Computed values

## amorphous form of Ga2O3, Ga atom (bonded to 4 O; 3.57 Å from the defect) at an O vacancy (charge +2; the missing O was bonded to 3 Ga; nearest metals Ga at 2.2 Å, Ga at 2.5 Å, Ga at 2.5 Å, Ga at 3.0 Å and Ga at 3.6 Å)
LAK on r2SCAN geometries results
remark: such values missed their lab check; a learned potential made the glass
nuclear quadrupole coupling constant C_Q of ⁷¹Ga: 19.4 MHz

## a-InGaZnO (In:Ga:Zn = 1:4:1), Ga atom (bonded to 4 O; 3.98 Å from the defect) at an O vacancy holding one H (charge +1; as H on metal; the missing O was bonded to 1 In and 2 Ga; nearest metals Ga at 2.0 Å, In at 2.1 Å, Ga at 2.2 Å, Ga at 3.1 Å and In at 3.6 Å)
HSE06 on r2SCAN geometries results
remark: such values missed their lab check; a learned potential made the glass
nuclear quadrupole coupling constant C_Q of ⁷¹Ga: -10.0 MHz

## non-crystalline Ga-Zn oxide of metal composition Ga:Zn = 1:1, Ga atom (with a share of the trapped electrons; neighbours O at 1.85, 1.96 and 2.31 Å; nearest metal Zn at 2.47 Å; 2.63 Å from the defect) at an O vacancy holding one H (charge -1; as H on metal; the missing O was bonded to 2 Ga and 1 Zn; nearest metals Ga at 1.9 Å, Zn at 2.1 Å, Ga at 2.6 Å, Zn at 3.0 Å and Zn at 3.1 Å)
LAK on r2SCAN geometries results
remark: such values missed their lab check; a learned potential made the glass; metals trap two of the electrons
nuclear quadrupole coupling constant C_Q of ⁷¹Ga: -40.8 MHz
electric field gradient asymmetry parameter: 0.83

## amorphous InGaZnO4, Ga atom (bonded to 4 O; 3.86 Å from the defect) at an O vacancy (charge +2; the missing O was bonded to 1 In and 2 Zn; nearest metals Zn at 2.0 Å, In at 2.2 Å, Zn at 2.4 Å, Ga at 2.7 Å and Ga at 2.7 Å)
DFT-r2SCAN results
remark: such values missed their lab check; a learned potential made the glass
nuclear quadrupole coupling constant C_Q of ⁷¹Ga: 10.5 MHz
electric field gradient asymmetry parameter: 0.79